Computed values

Task: estimate the r2SCAN with spin–orbit coupling result for NaAlW2O8 [C2/c].
Answer: spin splitting of the valence band 0.00 meV, VB spin-splitting coefficient α 0.00 eV Å, magnitude of the conduction-band spin splitting 0.00 meV and conduction band spin splitting parameter α<sub>c</sub> 0.00 eV Å

Task: estimate the r2SCAN+rVV10 shifted to the HSE06 gap result for LiTlSnTe2 [C2/m].
Answer: n(589 nm) at 3° from c 3.69, index of refraction along b at a wavelength of 589 nm 4.37 and refractive index n for 589 nm light polarised nearly normal to the b–c plane 4.67

Q: What does DFT (r2SCAN) give for Sc<sub>5</sub>Ag<sub>3</sub> [P6<sub>3</sub>/mcm]?
A: The scandium 3d density of states at the Fermi energy per eV per scandium atom is 1.56 and the silver 4d density of states at the Fermi energy per eV per silver atom is 0.057.

Task: estimate the r2SCAN+rVV10 result for C<sub>4</sub>H<sub>4</sub>N<sub>6</sub>S<sub>4</sub>Zn [P2<sub>1</sub>2<sub>1</sub>2<sub>1</sub>].
Answer: E<sub>f</sub> -0.02 eV atom⁻¹

Q: What does r2SCAN shifted to the HSE06 gap give for Ra2GdNbO6 [Fm-3m]?
A: The absorption threshold for vertical transitions at α = 10 μm⁻¹ is 5.02 eV, the coefficient of direct absorption for 589 nm light is 0.00 per μm and the ideal PCE at 0.5 μm absorber thickness (direct transitions only) is 0.0 %.

Q: What does r2SCAN+U give for Li<sub>2</sub>Ni<sub>3</sub>GaO<sub>8</sub> [C2/m]?
A: The Bader volume averaged over Li sites is 3.0 Å³, the Bader volume averaged over Ni sites is 7.0 Å³, the Bader volume averaged over Ga sites is 7.0 Å³ and the Bader volume averaged over O sites is 12.2 Å³.

Q: What does DFT (r2SCAN) give for Ti<sub>2</sub>VPd<sub>9</sub> [P4/mmm]?
A: The ρλ figure of merit along the worst transport axis is 66.5 ×10⁻¹⁶ Ω m².

Q: What does DFT (r2SCAN) give for Eu<sub>2</sub>Be<sub>2</sub>GeO<sub>7</sub> [P-42<sub>1</sub>m]?
A: The m<sub>h</sub> (∥ ab) is 26 m_e and the m*<sub>h</sub>,∥c is 42 m_e.

Task: estimate the DFT (r2SCAN) result for CaFe<sub>2</sub>Al<sub>3</sub> [Cmcm].
Answer: average net Bader charge per Ca atom 1.36 e, average net Bader charge per Fe atom -1.74 e and average net Bader charge per Al atom 0.71 e

Q: What does DFT (r2SCAN) give for Nowotny–Juza LiMgAs?
A: The Bader volume averaged over Li sites is 3.7 Å³, the Bader volume averaged over Mg sites is 7.0 Å³ and the Bader volume averaged over As sites is 47.8 Å³.

Task: estimate the DFT (r2SCAN) result for Ti<sub>4</sub>MnSb<sub>2</sub> [I4/mcm].
Answer: 5p-projected electron count per Sb site in the occupied bands 3.9 and band center ε_5p − E<sub>F</sub> of occupied Sb states -3.22 eV

Task: estimate the DFT (r2SCAN) result for CaMnCoGe2 [I-4m2].
Answer: ρλ figure of merit along the worst transport axis 25.5 ×10⁻¹⁶ Ω m² and degree of transport spin polarisation 44 %

Q: What does DFT (r2SCAN) give for Ca<sub>2</sub>Rh<sub>3</sub>Bi<sub>4</sub> [Fmmm]?
A: The NN Rh–Bi separation is 2.70 angstrom and the nearest-neighbour spacing d(Ca–Ca) is 3.30 angstrom.

Q: What does DFT (r2SCAN) give for BaPdP2 [Cmcm]?
A: The average net Bader charge per Ba atom is 1.31 e, the average net Bader charge per Pd atom is -0.21 e and the average net Bader charge per P atom is -0.55 e.

Q: What does DFT (r2SCAN) give for Ca<sub>2</sub>Ir<sub>2</sub>InSn<sub>3</sub> [Cm]?
A: The real part of the dielectric constant at a wavelength of 633 nm is 0.66 and the imaginary part of the dielectric function at 633 nm is 14.

Task: estimate the r2SCAN+U result for FeSe<sub>2</sub>O<sub>5</sub> [Pbcn].
Answer: electric field gradient V<sub>zz</sub> at Fe 18.9 ×10²¹ V/m², EFG asymmetry parameter η at the Fe site 0.64, electric field gradient V<sub>zz</sub> at Se -36.8 ×10²¹ V/m² and EFG asymmetry parameter η at the Se site 0.49